Formula & Space group & Case & Method & Remark & Result \\
\hline
diniobium pentoxide & Cm, monoclinic & - & r2SCAN & - & hole conductivity effective mass (directional harmonic mean) 1.996 m₀ \\
Sc2AlN3 & C2/m, monoclinic & - & PBEsol & doubtful: the gap is so narrow that the bands may be inverted & hole conductivity effective mass (directional harmonic mean) 0.402 m₀ \\
K2TaNbO6 & R3m, rhombohedral & - & PBEsol & doubtful & hole conductivity effective mass (directional harmonic mean) 1.440 m₀ \\
MgZn5O6 & P3m1, trigonal & +1% biaxial strain parallel to (0001) & PBE & - & hole conductivity effective mass (directional harmonic mean) 0.671 m₀ \\
tricesium bismuthide & Fm-3m, cubic & - & mBJ & - & hole conductivity effective mass (directional harmonic mean) 0.909 m₀ \\
lithium bismuthate & R-3, rhombohedral & - & r2SCAN & - & hole conductivity effective mass (directional harmonic mean) 3.190 m₀ \\
Mg2C2O3Se3 & C2, monoclinic & - & RPBE & doubtful & hole conductivity effective mass (directional harmonic mean) 1.449 m₀ \\
Al2PAs & R3m, rhombohedral & - & revPBE+D3(BJ) & - & hole conductivity effective mass (directional harmonic mean) 0.296 m₀; polycrystalline shear modulus in the Voigt-Reuss-Hill approximation 46.19 GPa; polycrystalline Young's modulus (Hill) 117.2 GPa; elastic stiffness coefficient c11 155.7 GPa; elastic stiffness coefficient c12 53.79 GPa \\
Al4PAs2Sb & Amm2, orthorhombic & - & vdW-DF2 & - & hole conductivity effective mass (directional harmonic mean) 0.208 m₀ \\
ZrTiSn2S8 & - & two-dimensional structure, in-plane strain: +2%, biaxial & PBE & doubtful: the gap is so narrow that the bands may be inverted & hole conductivity effective mass (directional harmonic mean) 0.344 m₀ \\
Sr2HfSnO6 & I4/m, tetragonal & - & r2SCAN & doubtful & hole conductivity effective mass (directional harmonic mean) 1.950 m₀ \\
Sn3SSe5 & - & two-dimensional structure & PBEsol & - & hole conductivity effective mass (directional harmonic mean) 0.386 m₀ \\